Simulation summary

1. orthorhombic rubidium mercury fluoride (Rb2HgF4) (Cmce): DD-r²SCANH with spin-orbit coupling calculated band gap 6.42 eV
2. monoclinic SrSb(HTeO6)(OH)F (P2_1/c): r2SCAN bulk modulus 57 GPa
3. monoclinic manganese aluminum oxide (MnAl2O5) (Cc): r2SCAN magnetic moment 0.38 μB per atom
4. orthorhombic lanthanum yttrium titanium oxide (LaYTiO5) (Pnma): HSE06 calculated least direct gap 5.34 eV, calculated band gap with spin-orbit coupling 5.24 eV, density 5.15 g/cm³, energy above competing phases 10 meV/atom
5. tetragonal lutetium protactinium oxide (LuPaO4) (P4_2/mmc): HSE06 magnetic moment 0.00 μB per atom
6. trigonal scandium indium oxide (ScIn2O2) (P-3m1): r2SCAN volume 17.4 Å³ per atom
7. LiMgCuAl (Cm): r2SCAN magnetic moment 0.00 μB per atom
8. tetragonal tantalum manganese antimonide (TaMnSb) (P4/nmm): r2SCAN largest atomic moment 3.96 μB, magnetisation 0.00 T, size of the spin polarisation at Fermi level 0.00 %, lead of parallel spins over the best other order -101 meV per magnetic atom
9. hexagonal potassium zinc fluoride (KZnF3) (P6_3/mmc): PBEsol calculated band gap 4.10 eV
10. rhombohedral As2Te2S (R-3m): an optimally tuned hybrid with spin-orbit coupling calculated band gap 0.67 eV
11. Ta3AlSi5 (C2), (201) surface: PBEsol work function 4.42 eV
12. rhombohedral sodium platinum phosphide (Na2Pt3P) (R-3m), (0001)-oriented surface: RPBE adsorption energy of H by RPBE -0.26 eV, adsorption energy of OH by RPBE 0.22 eV, adsorption energy of H less that of OH by RPBE -0.48 eV
13. tetragonal potassium neodymium chloride (KNdCl4) (P4/mmm): HSE06 (remark: 4f levels left out) calculated band gap 4.87 eV
14. triclinic La16Ni7GaO24F16 (P-1): r²SCAN+U shear modulus 47 GPa, Young's modulus 124 GPa
15. tetragonal LaNiIrGaGe (P4/nmm): LDA volume 17.3 Å³ per atom
16. monoclinic Th5N4H8 (C2/c): r2SCAN formation energy -1.17 eV per atom
17. orthorhombic Ca2ZnAl intermetallic (Pmc2_1): r2SCAN bulk modulus 35 GPa
18. trigonal Mg(OH)F (P-3m1): r²SCAN+rVV10 magnetic moment 0.00 μB per atom
19. hexagonal scandium zirconium zinc antimonide (Sc2Zr3ZnSb3) (P6_3/mcm): r²SCAN+rVV10 mean energy of a set of vacancies 1.75 eV
20. tetragonal CO2 (P4_2/mnm): HSE06 calculated least direct gap 8.96 eV
21. orthorhombic Pt5Zn3 intermetallic (Cmmm): r2SCAN bulk modulus 214 GPa
22. monoclinic Ag2CdGeTeSe3 (Cm): HSE06 with spin-orbit coupling where it matters, averaged at 300 K, over all directions mean hole mass in HSE06 0.42 mₑ
23. orthorhombic sodium copper vanadium oxide (Na2CuVO4) (Pmn2_1): the study of doping limits (r²SCAN, against HSE06's band edges) n-type doping limit below the conduction-band bottom 1.73 eV
24. monoclinic aluminum tantalum oxide (AlTaO4) (C2/m): r2SCAN electronic permittivity by r2SCAN 3.65
25. MgV2O4 (I41/amd): r2SCAN density 4.27 g/cm³, energy above competing phases -24 meV/atom, cohesive energy 5.97 eV/atom; vs lab value: MgV2O4 (magnesiocoulsonite, spinel, Fd-3m): density = 4.31 g/cm³ (natural mineral)
26. tetragonal Y2NF3 (I-42d): r²SCAN+rVV10 shear modulus 57 GPa, Young's modulus 149 GPa
27. Ta49Ni11Si12 (P422), neutral Ta vacancy: r2SCAN change of the net moment by a vacancy 0.00 μB
28. tetragonal Rh3Ga2Sn intermetallic (P4/mmm): r2SCAN magnetic moment 0.00 μB per atom
29. tetragonal Na (P4_2/mnm): r2SCAN density 1.00 g/cm³, energy above competing phases 12 meV/atom, cohesive energy 1.07 eV/atom, states at Fermi level 0.47 per eV per atom; vs lab value: Na (Im-3m): density = 0.971 g/cm³ (at STP), cohesive energy = 1.13 eV per atom (0 K)
30. SrRuSi (P4/nmm): PBEsol bulk modulus 35 GPa
31. monoclinic sodium titanium tantalum nitride (NaTi2Ta2N5) (C2/m), (103)-oriented surface: r2SCAN surface energy 1.27 J/m²
32. monoclinic aluminum fluoride (Al3F11) (C2/m): r2SCAN hole self-trapping energy 0.89 eV, depth of the self-trapped hole's level 1.92 eV